Computed values

## ZnCN2 (I-42d, no. 122)
r2SCAN meta-GGA results
density: 3.35 g/cm³
energy above competing phases: -132 meV/atom
cohesive energy: 4.80 eV/atom

## triclinic CuWO4
r2SCAN+U results
density: 7.73 g/cm³
energy above competing phases: -7 meV/atom
lab value: density 7.5 g/cm³ (298 K)

## MgBeS2 (I-42d)
r2SCAN+rVV10 results
density: 2.24 g/cm³
energy above competing phases: 76 meV/atom
cohesive energy: 4.36 eV/atom

## Cs2HgSnSe4 (I-42m, no. 121)
r2SCAN+rVV10 results
density: 5.69 g/cm³
energy above competing phases: 0 meV/atom
cohesive energy: 2.97 eV/atom

## Ga (Pnnm, no. 58)
r2SCAN meta-GGA results
density: 6.01 g/cm³
energy above competing phases: 99 meV/atom
cohesive energy: 2.74 eV/atom
states at Fermi level: 0.31 per eV per atom
lab value: Ga (Cmce): density 5.907 g/cm³ (at STP), cohesive energy 272 kJ/mol (enthalpy of atomisation)

## Ni2Cu3Zn4Ga (P4/mmm, no. 123)
r2SCAN meta-GGA results
density: 8.73 g/cm³
cohesive energy: 3.16 eV/atom
states at Fermi level: 0.34 per eV per atom

## BeGaAsTe (R3m, no. 160)
r2SCAN meta-GGA results
density: 5.14 g/cm³
energy above competing phases: 13 meV/atom
cohesive energy: 3.39 eV/atom

## HfNb2Bi (P42/mmc)
r2SCAN+rVV10 results
density: 11.92 g/cm³
energy above competing phases: 101 meV/atom
cohesive energy: 5.72 eV/atom
states at Fermi level: 0.83 per eV per atom

## KTlSe (R3m, no. 160)
r2SCAN+rVV10 results
density: 5.28 g/cm³
energy above competing phases: 31 meV/atom
cohesive energy: 2.84 eV/atom

## GeSe (Cmc21, no. 36)
r2SCAN+D4 results
density: 5.20 g/cm³
energy above competing phases: 25 meV/atom
lab value: GeSe (orthorhombic, Pnma): density 5.6 g/cm³ (298 K)

## MgMnSi (Pnma, no. 62)
r2SCAN meta-GGA results
density: 3.62 g/cm³
energy above competing phases: 60 meV/atom
cohesive energy: 3.43 eV/atom
states at Fermi level: 0.25 per eV per atom

## KHo2CuO4 (P-3m1, no. 164)
r2SCAN meta-GGA results
density: 6.70 g/cm³
energy above competing phases: 31 meV/atom

## Ti2NbCN2 (P63mc, no. 186)
DFT (PBEsol) results
density: 6.42 g/cm³
energy above competing phases: 43 meV/atom
states at Fermi level: 0.49 per eV per atom

## CdZrSnS4 (Imma, no. 74)
r2SCAN+rVV10 results
density: 4.47 g/cm³
energy above competing phases: 83 meV/atom
cohesive energy: 4.37 eV/atom
states at Fermi level: 0.16 per eV per atom

## HfTi3Ir4GeSb3 (P-43m, no. 215)
r2SCAN meta-GGA results
density: 11.03 g/cm³
energy above competing phases: 39 meV/atom
cohesive energy: 5.92 eV/atom
states at Fermi level: 0.68 per eV per atom

## ZnTaNbO6 (P1)
r2SCAN meta-GGA results
density: 6.17 g/cm³
energy above competing phases: 86 meV/atom
cohesive energy: 6.29 eV/atom

## K4HgNiO4 (I41/amd, no. 141)
r2SCAN+U results
density: 3.91 g/cm³
energy above competing phases: -1 meV/atom

## CdMn5Al4As4Se6 (Pm)
r2SCAN meta-GGA results
density: 4.33 g/cm³
energy above competing phases: 12 meV/atom
cohesive energy: 3.70 eV/atom

## NaBiO2 (C2/c, no. 15)
r2SCAN+rVV10 results
density: 7.25 g/cm³
energy above competing phases: -34 meV/atom
cohesive energy: 3.87 eV/atom

## FeInF5 (C2/c, no. 15)
r2SCAN+U results
density: 4.52 g/cm³
energy above competing phases: 26 meV/atom

## Lu3B3N (P-3m1, no. 164)
r2SCAN meta-GGA results
density: 10.44 g/cm³
energy above competing phases: 38 meV/atom
cohesive energy: 6.24 eV/atom
states at Fermi level: 0.24 per eV per atom

## eta-carbide-type Ti3Cu3O
r2SCAN meta-GGA results
density: 6.68 g/cm³
energy above competing phases: 5 meV/atom
cohesive energy: 5.00 eV/atom
states at Fermi level: 0.61 per eV per atom

## NaTlSe (P3m1, no. 156)
r2SCAN+rVV10 results
density: 5.87 g/cm³
energy above competing phases: 77 meV/atom
cohesive energy: 2.82 eV/atom

## Pb3BiNiNb3O13 (Pc, no. 7)
r2SCAN meta-GGA results
density: 7.65 g/cm³
energy above competing phases: 26 meV/atom
cohesive energy: 5.53 eV/atom

## Ba3CdCo2O6 (Pnma, no. 62)
r2SCAN+U results
density: 6.28 g/cm³
energy above competing phases: 30 meV/atom

## Na2Cd3SnO6 (Fddd, no. 70)
r2SCAN meta-GGA results
density: 6.60 g/cm³
energy above competing phases: 10 meV/atom
cohesive energy: 3.72 eV/atom

## beta′-MoO3 (P21/c, no. 14)
r2SCAN meta-GGA results
density: 4.44 g/cm³
energy above competing phases: -32 meV/atom
lab value: MoO3 (Pnma): density 4.7 g/cm³ (298 K)

## Ir6Pb2Bi3S2 (R-3m, no. 166)
r2SCAN meta-GGA results
density: 13.89 g/cm³
cohesive energy: 4.61 eV/atom
states at Fermi level: 0.347 per eV per atom

## K9Na3CdBe5F24 (R3, no. 146)
r2SCAN+rVV10 results
density: 2.91 g/cm³
cohesive energy: 4.49 eV/atom

## Ba3Cr2MoO9 (P63/mmc)
r2SCAN+U results
density: 6.37 g/cm³
energy above competing phases: -40 meV/atom

## MnFe3(PO4)4 (Pc, no. 7)
r2SCAN+U results
density: 3.63 g/cm³
energy above competing phases: 7 meV/atom

## PbGe5O12 (P-31m, no. 162)
r2SCAN meta-GGA results
density: 7.08 g/cm³
energy above competing phases: 64 meV/atom
cohesive energy: 4.75 eV/atom